P63/mmc Cr2AlC(0001) on P63/mmc GaS(0001) by r²SCAN+rVV10 => minimum atom–atom distance between film and substrate 2.26 Å, interfacial dipole 0.471 eV
InGaN (31.25% In)–InAlN (12.5% In) heterointerface on a (0001) ZnO substrate by HSE06 + spin-orbit coupling (remark: this method failed a lab check: barrier for holes) => barrier height for holes going from In0.3125Ga0.6875N to In0.125Al0.875N 0.713 eV
CuAlO2(01−12) (delafossite structure) covered by Ni(001) by r²SCAN+rVV10 with HSE06 band edges => Schottky barrier Φ_n 1.88 eV
Na2FeAlO4 (space group P41) by r²SCAN+U => ε_misfit (best symmetry-preserving match on α-Al₂O₃(0001)) 0.10 %, area of the smallest cell commensurate with sapphire(0001) at no more than 2% misfit 59 Å², ε_misfit for the best simple lattice match to Si(001) without symmetry breaking 0.1 %, lattice-mismatch strain for the best simple fit to an α-Al2O3(0001) substrate 0.10 %
pure-silica chabazite (SiO2) (space group R-3m) by r2SCAN => elastic shear modulus 16 GPa, modulus of elasticity 45 GPa; vs experiment: SiO2 (amorphous): Young's modulus = 73 GPa (bulk); SiO2 (quartz, P3121): shear modulus = 29.47 GPa (single crystal, AT-cut plate, thickness-shear mode)
orthorhombic Pd3S(001)/cubic GaP(110) stack by r²SCAN+rVV10 => minimum atom–atom distance between film and substrate 2.37 Å, interfacial dipole -0.414 eV
Fm-3m BaF2(110) on R-3m B6As(10-11) by r²SCAN+rVV10 => separation work 0.217 J/m2, minimum atom–atom distance between film and substrate 3.24 Å, interfacial dipole -0.460 eV
rhombohedral PdCoO2(0001)/body-centered cubic V(111) stack, coincidence cell 2 by r²SCAN+rVV10 => separation work 5.58 J/m2, minimum atom–atom distance between film and substrate 2.25 Å, interfacial contact potential 0.622 eV